formula & space group & system & functional & result \\
\hline
YInAl2O6 & No. 155 & ε_biax = -3% in the (0001) plane, all other strains zero & DFT-LDA & theoretical smallest direct gap 2.517 eV \\
TaMnGa2 & No. 65 & - & PET-OMat-S (machine-learned potential) & energy of formation -0.1 eV/atom \\
CuZr & No. 63 & uniaxial strain ∥ [001]: +3%, transverse dimensions constant & DFT (PBE) & density of states within about 0.2 eV of the Fermi level 0.996 states/eV per atom; mean Fermi velocity 2.285 10⁵ m/s \\
HgMnS2 & No. 8 & - & MACE-MPA-0 (machine-learned potential) & bulk modulus 47 GPa \\